DFT results

Crystal; Symmetry; Functional; Remark; Result; measured
Li4TaNb3O12; No. 146; r²SCAN + spin-orbit coupling; -; "VB spin splitting 21 meV; coefficient α of the SOC-induced valence-band spin splitting 0.24 eV Å; spin-splitting energy ΔE (CB) 67 meV"; -
Ca2MnVO6; No. 2; r²SCAN+U; -; "shortest V–O distance 1.84 Å; shortest Mn–O distance 1.91 Å; shortest Ca–O distance 2.32 Å"; -
YbRhIn4; No. 51; r2SCAN; -; "electron occupation of the 5d subshell per ytterbium atom 1.7; occupied Yb 5d band center relative to the Fermi level -3.26 eV; electron occupation of the 4f subshell per ytterbium atom 13.8; occupied Yb 4f band center relative to the Fermi level -0.28 eV; electron occupation of the 4d subshell per rhodium atom 8.4; occupied Rh 4d band center relative to the Fermi level -2.58 eV"; -
SrPtAl4; No. 63; r2SCAN; -; ρλ along the worst axis 34.6 ×10⁻¹⁶ Ω m²; -
PtCu2Zn; Pmmn; r2SCAN; -; "Fermi-level DOS projected onto Pt 5d orbitals (per eV per Pt atom) 0.25; Fermi-level DOS projected onto Cu 3d orbitals (per eV per Cu atom) 0.11; Fermi-level DOS projected onto Zn 3d orbitals (per eV per Zn atom) 0.009"; -
SrAg2Al2; I4/mmm; r2SCAN; -; "shortest Ag–Al distance 2.64 Å; Al–Al nearest-neighbor distance 2.64 Å; shortest Sr–Ag distance 3.47 Å"; -
AgCuSe (silver copper selenide); No. 8; r²SCAN+rVV10; -; "E above hull 64 meV/atom; cohesive energy Ec 3.41 eV per atom; density ρ 6.90 g/cm³"; AgCuSe (eucairite): density 7.7 g/cm³
LaCo3; R-3m; r2SCAN; -; "interband ε2 at 0.5 eV 71; interband ε2 at 0.75 eV 35; interband ε2 at 1 eV 25; interband ε2 at 1.25 eV 19; interband ε2 at 1.5 eV 20; interband ε2 at 2 eV 24"; -
NaHBrCl; No. 8; r²SCAN+rVV10; -; formation enthalpy -1.2 eV per atom; -
LaZn5Al7; No. 44; r2SCAN; -; "bare Drude plasma energy 6.04 eV; smallest principal Drude plasma energy ħω_p 5.95 eV; lowest plasmon frequency 14.03 eV; quasi-static Q_LSPR (−ε1/ε2) at 633 nm 1.3; absorptance averaged over the solar spectrum in the opaque limit 18 %; VLT (10 nm film) 13 %"; -
PdRhTe; No. 11; r2SCAN; -; atomic volume 18 A^3/atom; -
Rb2TlAs; No. 11; HSE06; -; "calculated smallest direct band-gap energy Eg,dir 0.93 eV; calculated band gap in the presence of spin-orbit coupling 0.93 eV; calculated minimum direct band gap with spin-orbit coupling 0.93 eV"; -
Fr4AmO5; No. 5; r2SCAN; -; conduction-band effective mass 23.00 m_0; -
Ca3Al2Si3O12; No. 230; r2SCAN; -; "electron DOS effective mass 0.62 m_0; NC (300 K) 1.2e+19 cm⁻³; energy distance from the lowest conduction band to the next 0.34 eV; effective mass of holes 6.9 m_0; DOS effective mass m*_DOS (holes) 11 m_0; valence-band effective DOS at 300 K 8.8e+20 cm⁻³"; -
Ba2Pt; No. 166; r²SCAN+rVV10; -; "optical reflectivity R at 450 nm 19 %; optical reflectivity R at 550 nm 38 %; optical reflectivity R at 633 nm 40 %; optical reflectivity R at 650 nm 43 %"; -
Li2AuIn; No. 216; r2SCAN; -; density of states at the Fermi level with spin-orbit coupling 0.29 per eV per atom; -
NbPdPt; No. 63; r2SCAN; -; "wavelength of the dip in R(λ) 460 nm; reflectivity at the dip wavelength 52 %"; -
CrCl3 (chromic chloride); No. 12; r²SCAN+U+rVV10 shifted to the HSE06 gap; -; "direct absorption onset at α = 1 μm⁻¹ 3.99 eV; calculated absorption threshold measured from the band-gap energy 0.13 eV; direct absorption onset at α = 10 μm⁻¹ 4.16 eV; direct absorption coefficient at 589 nm 0.00 per μm; ideal solar cell efficiency for a 0.5 μm thick absorber with direct absorption only 0.0 %"; -
Pt5Sn2; No. 123; r2SCAN; -; density of electronic states at εF 0.18 per eV per atom; -
CuRhS2; R3m; r2SCAN; -; conduction-band effective mass 0.48 m_0; -
La3FeAlS7; No. 173; r2SCAN; -; "electric field gradient Vzz at Al -0.40 ×10²¹ V/m²; Al-site field-gradient asymmetry parameter 0.20; absolute value of eQV_zz/h at the aluminum nucleus 1.43 MHz; highest nuclear quadrupole resonance frequency of aluminum 0.425 MHz"; -
W2Mo6Cr; No. 164; r2SCAN; metallic, and in good metals electrons carry most of the heat; "ratio of bulk modulus to shear modulus 1.98; longitudinal sound velocity 5.97 km s⁻¹; transverse speed of sound 3.28 km s⁻¹; mean sound velocity vm 3.66 km s⁻¹; T_Debye 438 K; κL,min 1.1 W/(m·K)"; -
SrAg2SnBr6; R-3; r²SCAN+rVV10; -; "mh* (ab plane) 2.5 m_0; hole eff. mass (c direction) 3.4 m_0"; -
Rb3MoN3; No. 63; r²SCAN shifted to the HSE06 gap; -; "static index of refraction (electronic only) 2.23; optical dielectric constant 4.96; RI at 589 nm 2.57; birefringence in the long-wavelength limit 0.121; Δn(589 nm) 0.607; direct absorption onset at α = 1 μm⁻¹ 2.22 eV"; -
BiNiIn2O6; No. 146; r²SCAN+U; metallic, and in good metals electrons carry most of the heat; "ratio of bulk modulus to shear modulus 2.64; longitudinal sound velocity 5.50 km s⁻¹; transverse speed of sound 2.76 km s⁻¹; mean sound velocity vm 3.09 km s⁻¹; T_Debye 395 K; κL,min 1.1 W/(m·K)"; -
Sr3ScAs3; No. 62; r²SCAN+rVV10; -; calculated bandgap energy 1.5 eV; -
Zr3IrPt2Al3; P-62m; r2SCAN; -; formation enthalpy -1.1 eV per atom; -
C7H6S4; No. 14; r²SCAN + spin-orbit coupling; -; "VB spin splitting 0.00 meV; coefficient α of the SOC-induced valence-band spin splitting 0.00 eV Å; spin-splitting energy ΔE (CB) 0.00 meV; spin-splitting coefficient αCB 0.00 eV Å"; -
LaNbRh2Bi2; No. 31; r2SCAN; -; "hole eff. mass (c direction) 0.82 m_0; mh* (∥ a) 1.9 m_0; effective hole mass parallel to b 14 m_0"; -
SrCd2Br6; C2/m; r²SCAN+rVV10; -; "electron effective mass along b 0.36 m_0; electron effective mass at 15° from the normal to the bc plane 0.37 m_0; electron m* at 15° relative to the c axis 0.52 m_0"; -
Ba2ZnSnS5; No. 36; r²SCAN+rVV10; -; "electron occupation of the 5p subshell per tin atom 2.0; electron occupation of the 3p subshell per sulfur atom 5.1; mean energy of the filled sulfur 3p states measured from the valence band edge -1.78 eV"; -
Ca2CuN2; No. 139; r2SCAN; -; "bare plasma frequency ωpl 1.89 eV; RMS Fermi velocity 1.83 ×10⁵ m/s; ρ·λ 32.1 ×10⁻¹⁶ Ω m²; minimum unscreened plasma frequency 1.83 eV; maximum Drude plasma frequency 1.92 eV; ρλ along the most favorable axis 32.1 ×10⁻¹⁶ Ω m²"; -